DFT results

[DFT (r2SCAN)] barium copper scandium sulfide (BaCuScS3) in #63: modulus of rigidity = 39.0 GPa, tensile modulus = 97.6 GPa, Poisson ratio (ν) = 0.25, calculated density = 4.43 g/cc, B = 64.8 GPa, universal anisotropy = 0.40
[r2SCAN+rVV10] thallium mercury tin bromide (Tl2HgSnBr4) in #12: average QTAIM charge of Tl = 0.66 e, average QTAIM charge of Hg = 0.02 e, average QTAIM charge of Sn = 1.19 e, average QTAIM charge of Br = -0.63 e
[r2SCAN+SOC] potassium magnesium zinc chloride (KMgZnCl5) in #15: valence-band spin splitting = 0.00 meV, spin-splitting coefficient α_VB = 0.00 eV Å, spin splitting of the conduction band = 0.00 meV, spin-splitting parameter α of the conduction band = 0.00 eV Å
[r2SCAN+U] cerium protactinium molybdenum oxide (CePaMoO6) in #163: O NQCC (absolute value) = 2.10 MHz, highest nuclear quadrupole resonance frequency of oxygen = 0.595 MHz
[hybrid DFT (HSE06)] zinc nickel oxide (ZnNi9O10) in #2: max abs(m) in Ni atomic spheres = 1.69 μB
[DFT (r2SCAN)] YAgSe2 in P-421m: nearest-neighbour Ag–Se distance = 2.71 Å, nearest-neighbour Y–Se distance = 2.86 Å
[r2SCAN+SOC] yttrium indium selenide (YInSe3) in #156: valence-band spin-orbit splitting Δ_SO = 0.37 eV, valence-band spin splitting = 0.00 meV, spin splitting of the conduction band = 9 meV, spin-splitting parameter α of the conduction band = 0.38 eV Å
[DFT (r2SCAN)] La4MgIn2 in R-3m: N_5d(E_F) of La in states/(eV·La atom) = 0.83, N_4f(E_F) of La in states/(eV·La atom) = 0.053, N_5s(E_F) of In in states/(eV·In atom) = 0.015, N_5p(E_F) of In in states/(eV·In atom) = 0.24
[DFT (r2SCAN)] KBa4(BO3)3 in #40: number of 3p electrons per potassium atom in filled states = 6.0, normalized first moment of the occupied K 3p projected density of states about the VBM = -13.04 eV, number of 5p electrons per barium atom in filled states = 5.9, normalized first moment of the occupied Ba 5p projected density of states about the VBM = -10.69 eV, number of 2p electrons per boron atom in filled states = 1.1, normalized first moment of the occupied B 2p projected density of states about the VBM = -3.75 eV
[DFT (r2SCAN)] hafnium tungsten arsenide (Hf9W4As) in #194: mean atomic volume = 20 A^3/atom
[DFT (r2SCAN)] GeVS2 in #194: L* (CIELAB colour) = 78, a* = -6, b* (CIELAB color) = -2, C* value in CIELAB color space = 6
[r2SCAN+rVV10] C6H11N2O4P in #2: C24 = -0.3 GPa, C25 = 1.9 GPa, C26 = -3.5 GPa, C34 = -1.6 GPa, C35 = 6.0 GPa, C36 = -2.0 GPa
[DFT (r2SCAN)] La3In2Ga intermetallic in #164: reflectance at 450 nm = 58 %, reflectance at 550 nm = 63 %, reflectance at 633 nm = 58 %, reflectance at 650 nm = 58 %
[r2SCAN shifted to the HSE06 gap+SOC] Bi2O2(SO4) in #15: refractive index at 589 nm normal to the bc plane = 2.23, refractive index along the b axis at 589 nm = 2.34, c-axis refractive index at 589 nm = 2.35
[r2SCAN+U+rVV10 shifted to the HSE06 gap] FeGe2F6 in C2/c: computed onset–gap separation (E_onset − E_gap) = 0.43 eV, direct absorption edge (α = 10 μm⁻¹) = 2.55 eV, α at 589 nm (direct transitions only) = 0.76 per μm, theoretical maximum power conversion efficiency of a 0.5 μm thick solar cell from direct absorption = 17.4 %
[DFT (r2SCAN)] WMnRh6 in P4/mmm: μ_Mn = 3.89 μB